Computed values

r2SCAN+U gives BaCrF5 [P2_12_12_1] a V/N of 14.0 Å^3/atom. r2SCAN gives PrAuGa2 [R-3m] (remark: 4f moments left out) a magnetic moment per atom of 0.00 μ_B/atom. r2SCAN+rVV10 predicts that NbCd7Sn8Sb8As8 [P1] has a maximum on-site magnetic moment of 1.15 μB, a magnetisation μ_0M of 0.00 T, a Fermi-level spin polarization magnitude of 0.00 % and an energy of the lowest non-ferromagnetic order relative to the ferromagnetic state of -18 meV per magnetic atom. r2SCAN predicts that a (230)-oriented surface of Sc2BiTe [Pbcm] has a surface formation energy of 0.82 J/m2.